OH-terminated α-cristobalite SiO<sub>2</sub>(101) bearing 4.9 single Si–OH groups per square nanometer, C atom (in C6H18N3Zr; bonded to 3 H and N; one of 6 alike) of the adsorbed product of the step O-H* + Zr(NMe2)4 → O-Zr(NMe2)3* + HNMe2, areal coverage of 0.61 per square nanometer
functional: HSE06 ΔSCF on r2SCAN+rVV10 geometries
remark: not checked against measurements; the product may have lower forms
C 1s core-level shift (CLS) vs. gas-phase Zr(NMe2)4 C bonded to 3 H and N, mean of 8 alike atoms: -0.22 eV

bare (001) surface of monoclinic HfO<sub>2</sub>, C atom (bonded to 2 O, and to O and Hf of the surface) of intact adsorbed CO2, areal coverage of 0.95 per square nanometer
functional: r2SCAN ΔSCF on r2SCAN+rVV10 geometries
remark: not checked against measurements; the surface is metastable, as it has a lower form; less sure, as electrons probably drifted into a level that the hole pulls down
C 1s core-level shift with respect to C bound to 2 O atoms in gaseous CO<sub>2</sub>: -1.77 eV
C 1s BE shift due to final-state effects, referenced to C with 2 bonded O neighbors in CO<sub>2</sub> vapor: -2.92 eV